Computed values

At the DFT-LDA level, the (110) surface of ZrPdNiSn in F-43m (9.1 Å film) shows a work function of 4.29 eV.